Calculated properties

tetragonal Na2Cu8Se5 [I4/mmm] was studied in HSE06, where its magnetization M equals 0.00 μB/atom.

monoclinic Na3Mn2SbO6 [C2/m] was studied in r²SCAN, where its magnetization M equals 0.00 μB/atom.

Within r2SCAN+rVV10, monoclinic Li2Pb2S3 [C2/c] is found to have a magnetization M of 0.00 μB/atom.

tetragonal KTi2F6 [P4/nmm] was studied in r²SCAN, where its magnetization M equals 0.33 μB/atom.

orthorhombic Cs3CoFeO5 [Ama2] was studied in r2SCAN+U, where its magnetization M equals 0.00 μB/atom.

monoclinic NaBeAlP2 [P2_1/m] was studied in HSE06, where its magnetization M equals 0.00 μB/atom.

RuAl6 [Cmcm] was studied in GGA-PBE, where its magnetization M equals 0.00 μB/atom.

tetragonal BaSrZr2O6 [I-42m] was studied in HSE06, where its magnetization M equals 0.00 μB/atom.

Within GGA-PBE, MgIn [P4/mmm] is found to have a magnetization M of 0.00 μB/atom.

Within r2SCAN+rVV10, Rb3AsTe4 [I-43m] is found to have a magnetization M of 0.00 μB/atom.

monoclinic CaTa2O6 [C2/c] was studied in GGA-PBE, where its magnetization M equals 0.00 μB/atom.

monoclinic AgCdF5 [C2/c] was studied in r²SCAN, where its magnetization M equals 0.00 μB/atom.

rhombohedral BaSbO3 [R-3] was studied in r2SCANh, where its magnetization M equals 0.00 μB/atom.

Within r2SCAN+U, hexagonal Ba2MnTcO6 [P6_3/mmc] is found to have a magnetization M of 0.00 μB/atom.

Within r²SCAN, tetragonal Co2Ni3Zn5 [P4/mmm] (remark: the magnetic order is undecided) is found to have a magnetization M of 0.00 μB/atom.

tetragonal TlFeCl4 [I4_1/a] was studied in GGA-PBE, where its magnetization M equals 0.00 μB/atom.

Within r²SCAN, cubic CsKHg2F6 [Fm-3m] is found to have a magnetization M of 0.00 μB/atom.

Within r2SCAN+rVV10, orthorhombic CsPrCdTe3 [Cmcm] (remark: 4f moments left out) is found to have a magnetization M of 0.00 μB/atom.

tetragonal AgI [P4_2/ncm] was studied in r2SCAN+D4, where its magnetization M equals 0.00 μB/atom.

Within r²SCAN, monoclinic LiCu2As2 [C2/m] is found to have a magnetization M of 0.00 μB/atom.

Within r2SCAN+rVV10, tetragonal Tl2HgSiTe4 [I-42m] is found to have a magnetization M of 0.00 μB/atom.

Within r2SCAN+U, Fe4Cr2O9 [Cc] is found to have a magnetization M of 0.00 μB/atom.

Within r²SCAN, rhombohedral Sc2MnAl3 [R-3m] (remark: the magnetic order is undecided) is found to have a magnetization M of 0.00 μB/atom.

Within r²SCAN, MnCuAs [Pnma] is found to have a magnetization M of 0.00 μB/atom.